First-principles data

GGA-PBEsol run on (11-20)-oriented Al1 Au1 Ti1 surface (No. 194), d_slab = 6.6 Å finished: E_vac − E_F = 4.73 eV
GGA-PBEsol run on LaPdGa5 (P4/mmm), Sr substituting for La, 1 in 4 finished: DOS near E_F (about ±0.4 eV) = 0.404 states/eV per atom
vdW-DF3-opt1 run on SrCaMg8Ge6 (I4/mmm) finished: calculated E_gap = 0.00 eV
mBEEF run on Cr1 Fe1 Y2 (No. 160), Ni incorporated on the Cr sublattice, on 1 of 7 sublattice sites finished: DOS near E_F (about ±0.4 eV) = 1.005 states/eV per atom
HSE run on Bi2MoO6 (C2/m) finished: calculated E_gap = 2.54 eV; vs expt.: Bi2MoO6 (Pca21): optical gap 2.77 eV (indirect-gap Tauc analysis, UV-Vis DRS Tauc plot)
GGA-PBEsol run on G-phase Ti6Ni7Al16, Si incorporated on the Al sublattice (12-fold site), on 1 of 16 sublattice sites finished: ΔE_sub = -0.57 eV
GGA-PBEsol run on (110)-oriented Mo3 Nb2 surface (No. 123), d_slab = 4.5 Å finished: calculated E_gap = 0.00 eV
HSE run on Ag2 Sb1 Sn1 Te4 (No. 10), neutral vacant Ag site (site 1 of 2), periodic cell with 32 atoms finished: DOS near E_F (about ±0.4 eV) = 0.259 states/eV per atom
r2SCAN-L run on Ba1 Ir2 Sr1 Ta2 (No. 99) finished: calculated E_gap = 0.00 eV
GGA-PBEsol run on (100)-oriented Ag1 Cu1 In2 S4 surface (No. 121), d_slab = 14.1 Å finished: conduction band minimum below the vacuum level = 5.50 eV
r²SCAN run on TiTaNb6 (Amm2), Mn substituting for Nb (site 2 of 4), 1 in 24 finished: ΔE_sub = 0.48 eV
mBEEF run on (010)-oriented As2 Pt2 Sr1 surface (No. 14), d_slab = 8.9 Å (remark: doubtful: it includes the strain energy of another functional's geometry) finished: specific surface energy = 0.65 J m-2
r2SCAN+D3(BJ) run on La2 Mg1 Y1 (No. 99) finished: volume = 31.9 Å3/atom
r²SCAN run on (110)-oriented Cu1 Hf1 Mo1 Ti1 surface (No. 99), d_slab = 4.6 Å finished: E_vac − E_F = 4.20 eV
r2SCAN-L run on Ta2Ti3WRu6 (Immm) (remark: doubtful: it includes the strain energy of another functional's geometry) finished: mixing enthalpy with respect to Immm Ta5WRu6 and Immm Ti5WRu6 = 37.75 meV per atom
r²SCAN run on (100)-oriented Ag1 Se2 Y1 surface (No. 113), d_slab = 13.2 Å finished: specific surface energy = 0.56 J m-2
r²SCAN run on Hf2 In5 Zn2 Zr2 (No. 6) finished: density = 9.116 g/cm3, ⟨d_NN⟩ = 2.803 angstrom, unit-cell parameter a = 7.501 angstrom, length of lattice vector b = 3.180 angstrom, unit-cell edge length c = 9.535 angstrom, β (conventional cell) = 94.81 deg
r²SCAN run on (110)-oriented Fe1 Mn2 V3 surface (No. 123), d_slab = 8.0 Å (remark: doubtful) finished: DOS near E_F (about ±0.2 eV) = 0.700 states/eV per atom, degree of spin polarisation around E_F = -22.04 %, highest spin moment of any atom = 3.450 μ_B
rev-vdW-DF2 run on In1 Pt9 Sn2 (No. 123), neutral Pt-on-Sn antisite defect, supercell size: 24 atoms, reference: pure elements (remark: doubtful: it includes the strain energy of another functional's geometry) finished: defect formation energy = 1.44 eV
LDA run on Li1 Lu1 S2 (No. 141) finished: m_h* (harmonic average over directions) = 0.487 mₑ
HSE run on tetragonal strontium hafnium oxide (No. 140) finished: calculated E_gap = 5.65 eV; vs expt.: SrHfO3 (cubic perovskite, Pm-3m): band gap 6.1 eV
rev-vdW-DF2 run on (010)-oriented C4 Hf1 Nb1 Ti2 surface (No. 8), d_slab = 4.7 Å finished: DOS near E_F (about ±0.2 eV) = 0.475 states/eV per atom
r²SCAN run on NbRu3Ge2 (P4/mmm), (101) surface, 5.7 Å film finished: DOS near E_F (about ±0.2 eV) = 0.676 states/eV per atom
r²SCAN run on Ag12 Ga3 Sn1 (No. 123), Pb incorporated on the Ga sublattice (site 2 of 2), on 1 of 6 sublattice sites finished: ΔV_atom/V_atom = 2.487 %
r²SCAN run on orthorhombic perovskite lanthanum gallium oxide, Ca incorporated on the La sublattice, on 1 of 8 sublattice sites finished: calculated largest energy gap near the Fermi level = 4.361 eV, calculated highest occupied to lowest unoccupied eigenvalue gap = 0.000 eV; vs expt.: undoped LaGaO3 (orthorhombic perovskite, Pnma): band gap 4.4 eV
HISS run on (10-10)-oriented Al3 Ca3 Ni1 Si2 surface (No. 189), d_slab = 11.8 Å finished: E_vac − E_F = 3.07 eV
r²SCAN run on (100)-oriented Al2 As1 In1 P2 surface (No. 119), d_slab = 4.0 Å finished: valence band maximum below the vacuum level = 5.77 eV
HSE run on O6 Sc1 Sr2 Ti1 (No. 225) finished: heat of formation = -3.02 eV per atom
PBEsol+SOC run on (110)-oriented Ru1 Sn1 Ti1 V1 surface (No. 216), d_slab = 4.4 Å finished: DOS near E_F (about ±0.2 eV) = 0.890 states/eV per atom, highest spin moment of any atom = 2.117 μ_B, largest absolute orbital contribution to an atom's magnetic moment = 0.023 μ_B
HSE run on Sr2AuGe3 (Fmmm), Zn substituting for Ge (site 2 of 2), 1 in 12 finished: DOS near E_F (about ±0.4 eV) = 0.246 states/eV per atom
HSE12s run on MgAg2Cu (Fm-3m), (110) surface, 4.4 Å film finished: calculated E_gap = 0.00 eV
HSEsol run on Al4 Au8 Ca1 (No. 12) finished: DOS near E_F (about ±0.4 eV) = 0.263 states/eV per atom